We ran MACE-MPA-0 (machine-learned potential) on GeSiN2O (space group Cc) and found that its E_form is -1.19 eV atom⁻¹. We ran PBEsol on HgMg5STeSe4 (space group Cm, #8) and found that its computed band gap is 1.32 eV. We ran PBEsol on the (11-20) VZrC2 surface (space group R-3m, #166) (4.7 Å thick) and found that its specific surface energy is 3.22 J/m2. We ran PBEsol on the (010) orthorhombic barium hydride surface (4.1 Å thick) and found that its specific surface energy is 0.46 J/m2. When Ga7AsSb6 (space group R3m) is calculated with r²SCAN, the lattice constant a is 4.294 Å and the unit cell dimension c is 73.56 Å. When the (010) surface of TiGeO4 (space group Cmmm) (6.4 Å film) is calculated with PBEsol, the CBM depth below vacuum is 6.05 eV. We ran r²SCAN on the (0001) face of hexagonal diamond (carbon) (hydrogen-terminated film, 6.2 Å thick) and found that its surface energy referenced to the bulk and molecular H2 is -1.021 J/m2. When the (010) NbZrHfN3 surface (space group Imm2, #44) (6.8 Å thick) is calculated with r²SCAN, the E_vac − E_F is 2.20 eV. We ran PBEsol on the (001) face of HfGeO4 (hafnium germanate) (space group P2/c, #13) (9.9 Å thick) and found that its specific surface energy is 1.20 J/m2. When a neutral native Te interstitial in ReMoS2Te2 (space group Imm2, #44) (24-atom host supercell, chemical potentials taken from the elemental phases) is calculated with optB88-vdW (remark: doubtful: it includes the strain energy of another functional's geometry), the formation energy E_f is 4.24 eV. We ran PET-OMat-S+D3(BJ) (machine-learned potential) on α-Si3N4 (space group P31c) and found that its E_form is -1.28 eV atom⁻¹. In the lab, Si3N4 (P31c) shows a formation enthalpy of -850.9 kJ/mol (α). We ran PBEsol on Ru substituting for Co in CoAl (space group P-6m2, #187) (1 out of 18) and found that its ΔE_sub is -0.14 eV.